Computed values

gaseous Si2, name: disilicon by ωB97X-D3(BJ) -> Si–Si separation 2.219 Å
clean (111) facet of Cu, AlCl3 adsorbed, A = 0.88 nm² per cell by transition-state theory on rev-vdW-DF2//r²SCAN+rVV10 (remark: this method missed its lab check on desorption) -> Arrhenius desorption activation energy of the intact molecule at 250 °C 1.13 eV, log10 of the first-order rate constant for molecular desorption in s⁻¹ at 150 °C 2.4, log10 of the first-order rate constant for molecular desorption in s⁻¹ at 250 °C 5.0, log10 of the first-order rate constant for molecular desorption in s⁻¹ at 350 °C 6.8, log10 of the first-order rate constant for molecular desorption in s⁻¹ at 450 °C 8.0
the gas-phase reaction BBr3(PH3) → BBr3 + PH3 by a collision-limit estimate on CCSD(T)//PBE0-D3(BJ) (remark: not checked against measurements; at the collision or kT/h limit) -> maximum possible log10 k∞ at 300 °C, k∞ in s⁻¹ 13.1
silicon [Fd-3m, no. 227], isotropic in-plane tensile strain, (110) orientation, out-of-plane lattice spacing optimized by r2SCAN meta-GGA -> out-of-plane strain at 12% biaxial strain -3.0 %, out-of-plane strain at 14% biaxial strain -3.1 %, out-of-plane strain at 16% biaxial strain -3.2 %, out-of-plane strain at 18% biaxial strain -3.4 %, out-of-plane strain at 20% biaxial strain -3.6 %, out-of-plane strain at 22% biaxial strain -3.9 %
SiHBr3(ads) → SiBr3(ads) + H(ads) on Si-terminated tetragonal WSi2(112) by harmonic transition-state theory on RPBE//rev-vdW-DF2 -> log10 of the reverse rate coefficient in s⁻¹ per surface site at 300 °C, for unit coverages of the reacting species -3.5, log10 of the fraction of gas-phase collisions with the surface that lead to reaction at 300 °C -11.2
the gas-phase dissociation MnI2 → MnI + I by B2GP-PLYP-D3(BJ)//ωB97X-D3(BJ) (remark: not checked against measurements) -> ΔE_diss(0 K) 3.25 eV
clean (010)-oriented β-Ga2O3 slab, reaction Ga(hfac)* + Hhfac(g) → Ga(hfac)2* + H* (on O) at a top Ga atom (originally bonded to 3 O), surface area of 1.37 nm² per cell by RPBE//r²SCAN+rVV10 (remark: not checked against measurements; a state may be metastable; crowded by its periodic images; the surface is metastable, as it has a lower form) -> reaction energy of the ligand uptake step -1.91 eV
GaN(0001) surface with 75% of the surface Ga sites terminated by NH2 and 25% by NH3, band of the wag of NH2 bonded to Ga (mixed with the rock of NH2 bonded to Ga; the highest in wavenumber of 3 such; 6 modes per cell), in-plane cell area of 1.0 nm² by rev-vdW-DF2 (remark: not checked against measurements; the slab has an unscreened polarization field) -> surface-normal component of the infrared intensity per cell 46 km/mol
gaseous InMe(NCO), name: (isocyanato)(methyl)indium by ωB97M-V//ωB97X-D3(BJ) -> contribution of indium 5s atomic orbitals to the molecular orbital that loses an electron on vertical ionization 34 %, contribution of indium 5p atomic orbitals to the molecular orbital that loses an electron on vertical ionization 26 %, contribution of carbon 2p atomic orbitals to the molecular orbital that loses an electron on vertical ionization 20 %, contribution of nitrogen 2p atomic orbitals to the molecular orbital that loses an electron on vertical ionization 7 %, proportion of the orbital vacated on vertical ionisation lying outside the occupied shells of the free atoms 6 %, root-mean-square orbital radius r_rms of the electron removed by vertical ionization 2.1 Å
an isolated pair of neutral Nb and Ba atoms, lowest electronic state found, positive if the Ba end is positive by scalar-relativistic r²SCAN -> μ(R = 1.4 Å) 0.65 D, μ(R = 1.5 Å) 0.84 D, μ(R = 1.6 Å) 0.72 D, μ(R = 1.8 Å) 1.22 D, μ(R = 2 Å) 1.98 D, μ(R = 2.2 Å) 4.91 D
the aqueous equilibrium [PtCl2(OH)2(H2O)2] ⇌ [PtCl2(OH)3(H2O)]⁻ + H⁺ by ωB97M-V/SMD//B3LYP-D4 with 12 explicit outer waters (remark: this method missed its lab check; the method's mean absolute error on like measurements is 1.6 log units) -> dissociation constant (pKa, 25 °C) 1.6, standard molar Gibbs energy of reaction at 25 °C 9.4 kJ mol⁻¹
monoclinic HfO2 [P21/c], Te on O's site, on the O site with 3 Hf neighbours at a mean 2.08 Å, net spin 0 μB at charge +2 and 1 μB at charge +1 by r2SCAN meta-GGA (remark: it has rearranged away from the named sites; one charge is never the lowest (negative U); such values missed their lab check) -> ΔE_rel at q = +2, initial geometry q = +1 1.47 eV, Huang–Rhys S of the final charge state +2 after a vertical transition at the geometry of charge state +1 60, energy of the effective phonon mode at charge +2, 1D configuration coordinate for the +2/+1 transition 21 meV, ΔE_rel at q = +1, initial geometry q = +2 1.65 eV, Huang–Rhys S of the final charge state +1 after a vertical transition at the geometry of charge state +2 79, energy of the effective phonon mode at charge +1, 1D configuration coordinate for the +2/+1 transition 18 meV
InGaZnO4 with an amorphous structure, O atom (bonded to 2 Ga and 1 Zn; 3.90 Å from the defect) at interstitial H (charge +1; as a hydroxyl; nearest metals Ga at 2.4 Å, Zn at 2.5 Å, In at 2.7 Å, Ga at 2.8 Å and In at 3.1 Å) by r2SCAN meta-GGA (remark: such values missed their lab check; a learned potential made the glass) -> ¹⁷O quadrupolar coupling constant C_Q 5.23 MHz, asymmetry ηQ of the quadrupole coupling tensor 0.45
AlZr3N [Cmcm, no. 63], r²SCAN geometry, a < c < b setting by r²SCAN + spin-orbit coupling + Boltzmann transport with a constant mean free path (remark: the same calculation in r2SCAN missed its lab check; so anisotropic that a polycrystal's value can lie far from the mean) -> normal Hall coefficient at 295 K (low field along a, negative for n-type conduction) 13.7 ×10⁻¹⁰ m³/C, initial slope dρ_H/dB of the ordinary Hall resistivity for B ∥ b at 295 K (negative if electron-like) 1.23 ×10⁻¹⁰ m³/C, 295 K low-field ordinary Hall coefficient (B along c, electrons negative, holes positive) -1.76 ×10⁻¹⁰ m³/C, ordinary Hall effect (OHE) coefficient averaged over orientations at 295 K (weak field, negative for electrons) 4.38 ×10⁻¹⁰ m³/C
antipolar Pbca-Hf0.5Zr0.5O2 with 6.25% of the host cations replaced by yttrium and 1.56% of the oxygen sites left vacant to compensate, in-plane lattice fixed to the polar phase's (001) plane at +3% biaxial strain, most stable orientation of this phase, one Hf15Zr15Y2O63 special quasirandom structure by HSE06 on r²SCAN+rVV10 geometries (remark: not checked against measurements) -> calculated bandgap (counting any defect levels) 5.1 eV
filled skutterudite Pt4BaGe12, relaxed using the r2SCAN functional by r²SCAN + spin-orbit coupling -> ρ₀λ figure of merit in the constant-mean-free-path approximation 21.7 ×10⁻¹⁶ Ω m²
hydrogen interstitial near the heterointerface of an amorphous Al2O3 film on amorphous InGaZn4O7, amorphous InGaZn4O7 layer, 3.9 Å away from interface 2, bonded to 1 oxygen when the charge is +1, and to 1 indium and 1 zinc when it is -1, Fermi level at the top of the valence band of amorphous InGaZn4O7, with respect to H2 molecules by HISS (remark: one site in one model; its depth differs with its charge; not checked against measurements) -> E_form(q = -1) 3.89 eV
bixbyite yttrium oxide, Ge interstitial, ground-state configuration along the migration path by DFT (PBEsol) (remark: not checked against measurements) -> lowest of the three principal elastic dipole components, charge +4, Fermi level pinned to the VBM (positive = lattice dilation) 19.0 eV, second-largest principal value of the elastic dipole tensor Pij at q = +4 with the Fermi level at the valence band edge (positive sign for expansion) 20.7 eV, elastic dipole tensor, max. principal value (q = +4, EF at VBM, > 0 for expansion) 23.3 eV
amorphous-phase Si2N2O, reaction Si-O + NH3 → Si-NH2 + H-O of one molecule with one Si-O bond, attack at the Si of one SiO1N3 unit, 1.64 Å bond taken as typical, leaving O shared by 2 Si with a bridging angle of 114° by PBE0-D3(BJ) on r²SCAN+rVV10 geometries (remark: barely checked against measurements; a learned potential made the glass; probably about 0.2 eV too low, to judge by coupled cluster on molecules; the attacked bond doesn't fully break) -> saddle-point energy (isolated molecule + pristine glass taken as zero) 2.74 eV
gaseous GeCl2(OEt), name: dichloro(ethoxo)germanium by ωB97X-D3(BJ) -> shortest central atom–ligand distance d(Ge–Cl) 2.144 Å, maximum centre-to-ligand Ge–Cl distance 2.164 Å, d(Ge–O) 1.763 Å, Cl-Ge-Cl bond angle 109 °, smallest Cl–Ge–O valence angle 105 °, widest angle at germanium between Ge–Cl and Ge–O bonds 108 °
non-crystalline Ta2O5 with 4.7 surface OH groups per square nanometer, reaction Ru(EtCp)2 → Ru(EtCp)* + EtCp* (Ru(EtCp)2 = bis(ethylcyclopentadienyl)ruthenium), A = 1.27 nm² per cell by r²SCAN+rVV10 (remark: this method missed its lab check on barriers; a lower path may exist; one patch of a glass that a learned potential made; the slab has a lower form) -> activation barrier relative to the adsorbed state 3.00 eV, apparent activation energy relative to the separated reactants 1.60 eV
F-for-O substitution in a monoclinic HfO2(010) stack with Pt(111) electrodes on both sides, 2.4 angstrom from the electrode's outer atomic plane at interface no. 1, bonding partners 2 Hf and 1 Pt, 9.4×10¹³ per square centimetre by LAK (remark: one site in one model; run without spin; only its sign was checked against measurements) -> electron barrier shift (positive for an increase in effective work function) -0.14 eV
(3-aminopropyl)triethoxysilane adsorbed on α-cristobalite SiO2(101) with 2.4 OSiMe3 and 2.4 OH per nm², non-dissociative adsorption, θ = 0.61 nm⁻² by r²SCAN+rVV10 (remark: one of several forms of this termination) -> surface deformation energy 0.46 eV, adsorbate strain energy (distortion/interaction analysis) 0.12 eV, interaction energy (E_int) of the distorted fragments, adsorbate and surface -2.00 eV, nonlocal dispersion component of E_ads -0.79 eV
wurtzite GaN with La on 8.33% of the cation sites, (0001) film at -1% biaxial strain, one quasi-random Ga44La4N48 cell by r²SCAN+rVV10 (remark: not checked against measurements) -> longitudinal sound velocity v33^D 7.53 km/s
zinc-blende indium phosphide [F-43m, no. 216], As dopant on an In site, charge +2, atom: As with 4 P at 2.37 Å, part of the defect by r²SCAN ΔSCF (remark: such values missed their lab check; one k-point can split like atoms by about 0.3 eV) -> initial-state As 3d binding-energy shift with respect to the As_In defect with charge 0 1.83 eV
scission of N(CH3)2* into CH3NCH2* and H* on the (100) face of the δ phase of Ni2Si terminated by Ni (axes b < a < c) by harmonic transition-state theory on r²SCAN+rVV10//rev-vdW-DF2 (remark: the same calculation in rev-vdW-DF2 missed its lab check on barriers) -> log10 of the forward rate constant in s⁻¹ at 200 °C 6.0, log10 of the forward rate constant in s⁻¹ at 300 °C 7.4, log10 of the forward rate constant in s⁻¹ at 400 °C 8.3, log10 of the reverse rate coefficient in s⁻¹ per surface site at 300 °C, for unit coverages of the reacting species 8.2
(Al, Ta) co-doped rutile TiO2 with 1 Al and 1 Ta on Ti sites in 8 formula units, lowest-energy configuration found, (101) film coherently strained to IrO2, space group P1, ideal rutile axes by PBEsol on r²SCAN+rVV10 geometries (remark: not checked against measurements; for one orientation of the dopants) -> mean Born effective charge Z*aa of Ti 6.18 e, avg. Ti Born effective charge (BEC, bb component) 5.88 e, site-averaged BEC of Ti along c 6.94 e, mean Born effective charge Z*aa of Al 3.67 e, avg. Al Born effective charge (BEC, bb component) 3.55 e, site-averaged BEC of Al along c 4.20 e
TiN(111) bearing a full monolayer of O on the next N sites, one third of them capped with H, vs. amorphous SiO2 at 4.1 OH/nm², initial uptake of HfCl4 after the inhibitor bis(dimethylamino)dimethylsilane (100 Pa; a layer with a one-molecule gap in each cell wherever it stays), precursor pressure at the surface 10 Pa by transition-state theory on r²SCAN+rVV10 (no better than guessing on published processes) (remark: this method missed its lab check on sticking probabilities; first steps on ideal surfaces, not a film's selectivity; one patch of a glass that a learned potential made; the slab has a lower form; this approach missed its lab check on selectivity; uptake on SiO2 may be too high; uptake on oxidised TiN is rough) -> decades of uptake selectivity, oxidised TiN over SiO2, at 150 °C 0.1, decades of uptake selectivity, oxidised TiN over SiO2, at 250 °C 0.5, decades of uptake selectivity, oxidised TiN over SiO2, at 350 °C 1.1
gaseous Mo(NtBu)Br⁻, triplet, anion of: bromo(tert-butylimido)molybdenum by B2GP-PLYP-D3(BJ)//ωB97X-D3(BJ) (remark: the singlet is spin-contaminated, so the true gap is probably about twice this; spin-contaminated) -> singlet–triplet electronic energy gap (ES − ET) 0.26 eV
gas-phase dissociation MgCp(SMe) → MgCp + SMe by ωB97M-V//ωB97X-D3(BJ) (remark: not checked against measurements) -> ΔE_diss(0 K) 3.34 eV
breaking of the Ge-O bond in a cluster model of SiGe oxide, GeF3-OSiH3, on reaction with HCl in the aqueous phase, 3 extra explicit H2O, [preassociated etchant] = 1 M, associative alternative to the lowest-energy path found by ωB97M-V/SMD//B3LYP-D4 (remark: this method missed its lab check; rough, as a constrained structure stands in for a saddle) -> activation free energy at 25 °C (largest rise from the reactants or any earlier minimum) 38.5 kJ mol⁻¹
NH3 adsorbed on bare Ge(100), with buckled dimers (p(2×2)), coverage 0.78 per nm², intact by rev-vdW-DF2//r²SCAN+rVV10 (remark: the same calculation in r2SCAN+rVV10 missed its lab check) -> ΔE_ads (negative means binding) -1.00 eV